gaseous SiEt3Cl⁺, doublet, cation of: chlorotriethylsilane / ωB97X-D3(BJ) / highest Hirshfeld spin population on one ethyl ligand: 0.66 / Hirshfeld atomic spin population of chlorine: 0.05
monoclinic hafnium oxide [P21/c, No. 14], O-O pair (O_i–O_i), net charge -2 e / DFT (r2SCAN) (remark: such values missed their lab check) / initial-state O 1s ΔBE referenced to the defect-free host (1 atom, distance to defect center 0.7 Å, algebraic minimum over 2 nonequivalent sites at that distance): 0.89 eV / O 1s BE shift vs. defect-free bulk in the initial-state approximation (single atom 0.7 Å from the defect centre, higher-valued of 2 environments at this distance): 1.03 eV / O 1s ΔBE (initial state, defective minus perfect crystal, 2-atom average at 2.3 Å from the defect center): -0.90 eV / initial-state O 1s ΔBE referenced to the defect-free host (1 atom, distance to defect center 2.5 Å, algebraic minimum over 2 nonequivalent sites at that distance): -0.57 eV / O 1s BE shift vs. defect-free bulk in the initial-state approximation (single atom 2.5 Å from the defect centre, higher-valued of 2 environments at this distance): -0.50 eV / ΔEB(O 1s) w.r.t. perfect bulk (initial-state approx., 1 atom, 2.8 Å from defect center): -0.70 eV
rock salt GaN with Mg on 8.33% of the cation sites and O on 8.33% of the anion sites, stress-free, one quasi-random Ga44Mg4N44O4 cell / DFT-PBEsol (remark: the same calculation in r2SCAN+rVV10 missed its lab check) / energy relative to the wurtzite phase: 711.7 meV per formula unit
single W adatom on Co-substituted Ta(110) (Co in 1/4 of the top layer) / DFT-PBEsol (remark: the added element's arrangement is assumed) / shortest distance to an Ta atom at the transition state of the lowest-barrier hop: 2.38 Å / height above the topmost atom of the clean surface at the saddle point of the lowest-barrier hop: 1.84 Å / QTAIM (Bader) charge at the saddle point of the lowest-barrier hop: -0.42 e / absolute value of the Hirshfeld-projected spin moment on the adatom, easiest-hop TS: 0.00 Bohr magnetons